DFT results

1. gas-phase DI process e⁻ + W(OH)₂ → 2e⁻ + W(OH)⁺ + OH: ωB97M-V//ωB97X-D3(BJ) (remark: not checked against measurements; a ground state's spin is unsure) thermochemical threshold energy at 0 K 12.94 eV
2. dissociative (e,2e) ionization of gas-phase MoCl₂(CO)₂ to CO⁺ and neutral MoCl₂(CO): B2GP-PLYP-D3(BJ)//ωB97X-D3(BJ) (remark: not checked against measurements; a ground state's spin is unsure) thermochemical threshold energy at 0 K 15.98 eV
3. electron-impact fragmentation of InH₂(AsH₃) gas into the anion InH₂⁻ and the cation AsH₃⁺: B2GP-PLYP-D3(BJ)//ωB97X-D3(BJ) (remark: not checked against measurements) thermochemical threshold energy at 0 K 8.64 eV
4. gas-phase dissociative electron attachment e⁻ + AlH(OMe)2 → AlH(OMe) + OCH3⁻: PBE0-D3(BJ)//ωB97X-D3(BJ) (remark: not checked against measurements) thermochemical threshold energy at 0 K 3.24 eV
5. the gas-phase dissociative electron attachment e⁻ + SeCl(NHMe) → Se(NHMe) + Cl⁻: PBE0-D3(BJ)//ωB97X-D3(BJ) (remark: not checked against measurements) thermochemical threshold energy at 0 K -0.92 eV
6. gas-phase dissociative ionization e⁻ + n-Si4H10 → SiH3SiH2SiH2SiH2⁺ (rearranged) + H + 2 e⁻, parent molecule: tetrasilane: PBE0-D3(BJ)//ωB97X-D3(BJ) (remark: not checked against measurements) thermochemical threshold energy at 0 K 10.02 eV
7. the gas-phase ion-pair formation e⁻ + Ir(hfac)(CO)2 → Ir(hfac)(CO)⁻ + CO⁺ + e⁻, hfac: hexafluoroacetylacetonato: r2SCAN-D4//ωB97X-D3(BJ) (remark: not checked against measurements) thermochemical threshold energy at 0 K 14.50 eV
8. electron-impact cracking of IrH(PF₃) gas to Ir(PF₃)⁺ + H + 2e⁻: PBE0-D3(BJ)//ωB97X-D3(BJ) (remark: not checked against measurements; includes a large, rough spin-orbit shift) thermochemical threshold energy at 0 K 10.92 eV
9. the gas-phase ion-pair formation e⁻ + GeHI2 → GeHI⁺ + I⁻ + e⁻: ωB97M-V//ωB97X-D3(BJ) (remark: not checked against measurements) thermochemical threshold energy at 0 K 7.31 eV
10. the gas-phase dissociative ionization e⁻ + GaMe(NEt2) → GaMe + NEt2⁺ (rearranged) + 2 e⁻: ωB97M-V//ωB97X-D3(BJ) (remark: not checked against measurements) thermochemical threshold energy at 0 K 6.52 eV
11. gas-phase ion-pair formation e⁻ + InHMe2 → InHMe⁺ + CH3⁻ + e⁻: CCSD(T)//ωB97X-D3(BJ) (remark: not checked against measurements) thermochemical threshold energy at 0 K 8.92 eV
12. gas-phase EI fragmentation GeCl₃(O₂CH) + e⁻ → [O₂CH]⁺ (rearrangement ion) + GeCl₃ + 2e⁻: ωB97M-V//ωB97X-D3(BJ) (remark: not checked against measurements) thermochemical threshold energy at 0 K 11.28 eV
13. dissociative ionization of gaseous CH₂F into CHF + H⁺ + 2 e⁻ by electron impact: PBE0-D3(BJ)//ωB97X-D3(BJ) (remark: not checked against measurements) thermochemical threshold energy at 0 K 17.88 eV
14. dissociative attachment of a free electron to CHClI₂ (gas phase, products CHClI⁻ and I): B2GP-PLYP-D3(BJ)//ωB97X-D3(BJ) (remark: not checked against measurements) thermochemical threshold energy at 0 K 0.30 eV
15. gas-phase ion-pair formation e⁻ + Ir(OMe) → Ir⁻ + OCH3⁺ (rearranged) + e⁻: B2GP-PLYP-D3(BJ)//ωB97X-D3(BJ) (remark: not checked against measurements) thermochemical threshold energy at 0 K 8.53 eV
16. ionizing electron–B(SH) collision yielding SH⁺ + B + 2e in the gas phase: B2GP-PLYP-D3(BJ)//ωB97X-D3(BJ) (remark: not checked against measurements) thermochemical threshold energy at 0 K 14.28 eV
17. gas-phase ion-pair formation e⁻ + ZrCl(OEt) → Zr(OEt)⁺ + Cl⁻ + e⁻: PBE0-D3(BJ)//ωB97X-D3(BJ) (remark: not checked against measurements; a ground state's spin is unsure) thermochemical threshold energy at 0 K 7.50 eV
18. the gas-phase dissociative electron attachment e⁻ + ZrCpH2 → ZrH2 + Cp⁻: CCSD(T)//ωB97X-D3(BJ) (remark: not checked against measurements) thermochemical threshold energy at 0 K 3.05 eV
19. gas-phase dissociative ionization e⁻ + AsH2(OEt) → AsH2 + OEt⁺ (rearranged) + 2 e⁻: CCSD(T)//ωB97X-D3(BJ) (remark: not checked against measurements) thermochemical threshold energy at 0 K 9.19 eV
20. dissociative attachment of a free electron to OsI₃ (gas phase, products OsI₂⁻ and I): r2SCAN-D4//ωB97X-D3(BJ) (remark: not checked against measurements) thermochemical threshold energy at 0 K -0.36 eV
21. process e⁻ + Ni(CO) → Ni⁻ + CO (DEA, gas phase): ωB97M-V//ωB97X-D3(BJ) (remark: not checked against measurements; unsure, as CCSD(T) disagrees; the double hybrid and the other functionals disagree) thermochemical threshold energy at 0 K 0.23 eV
22. gas-phase dissociative ionization e⁻ + Ta(NEtMe)2 → Ta(NEtMe)⁺ (rearranged) + NEtMe + 2 e⁻: B2GP-PLYP-D3(BJ)//ωB97X-D3(BJ) (remark: not checked against measurements; a ground state's spin is unsure) thermochemical threshold energy at 0 K 10.52 eV
23. the gas-phase dissociative ionization e⁻ + Ru(OMe)3 → Ru(OMe)2⁺ + OCH3 + 2 e⁻: r2SCAN-D4//ωB97X-D3(BJ) (remark: not checked against measurements; a ground state's spin is unsure) thermochemical threshold energy at 0 K 10.52 eV
24. gas-phase dissociative ionization e⁻ + pyrrolidine → C4H8N⁺ (SMILES [CH]1CCCN1) + H + 2 e⁻: r2SCAN-D4//ωB97X-D3(BJ) thermochemical threshold energy at 0 K 8.98 eV